Computed values

Calculations on In at the Rh(111)/TiN(111) coincidence interface with Ti-terminated TiN (most favorable segregation site, 1 solute per 1.00 nm², supercell with 16:13 surface cells, rotation angle 13.9°, in-plane strains in TiN of -0.4% and -0.4%) with DFT (r2SCAN) (remark: an idealized interface, with no sites tried inside the TiN) yield a shortest In-Rh distance from the solute of 2.72 Å, a Bader charge of the In solute of 0.76 e, a Hirshfeld magnetic moment of the In solute of 0.00 μB and a Voronoi volume of the In solute of 15.0 Å³.